DFT results

At the PBEsol on HSE06 geometries level, a pair made of a Ta dopant on a Hf site and an Y dopant on a Hf site in HfZrO4 (space group Pc) (polar orthorhombic phase, Hf and Zr in alternate (001) planes, charge +1, spin 1/2, about C1 symmetry, nucleus: Zr with 7 O at 2.04 to 2.26 Å, 3.13 Å from the atom with the most spin) (remark: a lower, rearranged state exists) shows a quadrupole interaction constant eQV_zz/h for zirconium-91 of 21.2 MHz and a Voronoi atomic spin population ρ of -0.006 electrons.